- zirconium monochloride (R$\bar{3}$m): LDA (VWN) mean carrier speed at the Fermi energy 2.379 10⁵ m/s
- CdAlGaS$_4$ (I$\bar{4}$): GGA-PBEsol elastic stiffness coefficient c$_{33}$ 56.34 GPa, elastic stiffness coefficient c$_{44}$ 34.08 GPa, frequency of the highest optical mode at Γ in the computed cell 443.1 cm^-1, mixing energy relative to CdGa$_2$S$_4$ and CdAl$_2$S$_4$ in the I$\bar{4}$ structure 0.576 meV/atom, Poisson's ratio ν$_H$ in the Hill approximation 0.268, longitudinal acoustic velocity (polycrystalline average) 4.452 km/s
- NiSnBr$_6$ (R3), freestanding sheet, 2-layer stack: HSEsol electron affinity (EA) 5.03 eV
- In$_2$Ga$_2$PAs$_3$ (R3m), Ga$_{\mathrm{In}}^{0}$ (next to 3 As and 1 P), 32-atom cell, μ$_i$ = μ$_i$(pure element): SevenNet-0 (machine-learned potential) defect formation energy -0.34 eV
- collapsed tetragonal CaFe2As2 (I4/mmm), (101) surface, 3.7 Å film: GGA-PBEsol (remark: doubtful) surface formation energy 1.41 J/m²
- HfZrN$_2$ (P4/mmm), (110) surface plane, thickness t = 9.0 Å: GGA-PBE N(E) within ~0.2 eV of E$_F$ 0.381 states/eV per atom
- zinc-blende CdS (F-43m), (110) surface, 16.5 Å film: PBE+D3(BJ) ionization energy 6.00 eV; vs experimental value: CdS (phase not stated): ionisation energy = 6.7 eV (single crystal, (110) face, 1x1 surface)
- Bi$_4$Sb$_4$S$_6$Te$_5$Se (Pm): MACE-MPA-0+D3(BJ) (machine-learned potential) arithmetic mean of the Voigt and Reuss shear moduli 17.11 GPa, modulus of elasticity (Hill average) 44.22 GPa, frequency of the highest optical mode at Γ in the computed cell 259.7 cm^-1, mixing energy relative to Bi$_2$Sb$_2$S$_3$Te$_3$ and Bi$_2$Sb$_2$S$_3$Se$_3$ in the R3m structure -1.280 meV/atom, Poisson's ratio ν$_H$ in the Hill approximation 0.292
- BaSrCuO$_3$ (Pmmn), (100) surface plane, thickness t = 7.4 Å: GGA-PBE N(E) within ~0.2 eV of E$_F$ 0.219 states/eV per atom, largest on-site spin moment 0.085 μB, spin polarization near E$_F$ 21.60 %
- Al$_2$PAs (R3m), (11$\bar{2}$0) surface plane, thickness t = 4.0 Å: PET-OMAD-S+D3(BJ) (machine-learned potential) surface formation energy 0.99 J/m²
- AlInNAs (P3m1): RPBE (remark: doubtful: it includes the strain energy of another functional's geometry) mixing energy relative to Al$_2$NAs and In$_2$NAs in the P3m1 structure -73.94 meV/atom
- Zr$_3$Se$_2$S$_4$ (P$\bar{1}$), freestanding sheet, 1L: vdW-DF-C09 ionization energy 6.16 eV